First-principles data

When the (010) surface of Ba2AuSe in Pmmn (13.1 Å film) is calculated with HSEsol, the calculated bandgap energy is 0.00 eV.
We ran HSE06 hybrid DFT on the (11-20) InScSe2 surface in R3m, No. 160 (3.8 Å thick) and found that its calculated bandgap energy is 2.66 eV.
We ran HSE06 hybrid DFT on Cd2Ge2PSb3 in C2, No. 5 and found that its calculated bandgap energy is 0.37 eV.
We ran r2SCAN meta-GGA on the (010) surface of CaO3 in Aea2 (9.1 Å film) and found that its calculated bandgap energy is 2.99 eV.
When the (10-10) surface of MgNi in P63/mmc (4.3 Å film) is calculated with HSE06 hybrid DFT, the calculated bandgap energy is 0.00 eV.
We ran BEEF-vdW on the (100) CoRhRu surface in I4mm, No. 107 (9.2 Å thick) and found that its calculated bandgap energy is 0.00 eV.
We ran TASK on the (100) Al2InNP2 surface in I-4m2, No. 119 (7.5 Å thick) and found that its calculated bandgap energy is 1.61 eV.
When Ag2S2Se3Sr2Zr in C2/m, No. 12 is calculated with BLYP (remark: doubtful: the gap is so narrow that the bands may be crossed or inverted), the calculated bandgap energy is 0.10 eV.
We ran HSE06 hybrid DFT on NiV5 in Cmmm, No. 65 and found that its calculated bandgap energy is 0.00 eV.
When the (100) Ba2CaSr6 surface in C2/m, No. 12 (18.7 Å thick) is calculated with HSEsol, the calculated bandgap energy is 0.00 eV.
When the (100) CaCuGa2Pt surface in P4/nmm, No. 129 (8.5 Å thick) is calculated with r2SCAN+SOC, the calculated bandgap energy is 0.00 eV.
When the (001) surface of KNaZnO2 in C2/c (8.9 Å film) is calculated with r2SCAN+rVV10, the calculated bandgap energy is 2.13 eV.
When HfO4Sn in P2/c, No. 13 is calculated with HISS, the calculated bandgap energy is 6.34 eV.
When the (100) BeCd3S4 surface in I-42m, No. 121 (8.4 Å thick) is calculated with HSEsol, the calculated bandgap energy is 1.55 eV.
We ran HSE06 hybrid DFT on the (010) AlCoLa surface in P2_1/c, No. 14 (8.8 Å thick) and found that its calculated bandgap energy is 0.00 eV.
We ran r2SCAN+SOC on the (10-10) surface of Ca3PtGa3Sn2 in P-62m (12.5 Å film) and found that its calculated bandgap energy is 0.00 eV.